Calculated properties

## wurtzite aluminium nitride, germanium-germanium pair (GeAl–GeAl), charge -1, spin 1/2, about Cs symmetry, nucleus: Al with 4 N at 1.82 to 1.90 Å, 4.42 Å from the atom with the most spin, mean of 2 alike
DD-PBE0 on HSE06 geometries results
remark: this charge is never the stable one; the isotropic part lacks core polarization
isotropic component of the aluminum-27 hyperfine interaction: 6.40 MHz
b(²⁷Al) = (A_∥ − A_iso)/2: 0.18 MHz